| Formula | Symmetry | Method | Directionally averaged hole effective mass (harmonic mean) [m0] |
|---|---|---|---|
| In2GaAlP4 | R3m | LDA | 0.202 |